{"formula": "cubic SrSnO3", "sg": "Pm-3m", "case": "at 2.5 GPa", "xc": "PBEsol", "calculated band gap [eV]": 1.51, "measured": "SrSnO3 (perovskite, Pnma) at ambient pressure: optical gap 4.06 eV"}
{"formula": "Co3Al4", "sg": "C2/m", "xc": "PBE", "formation energy [eV per atom]": -0.23}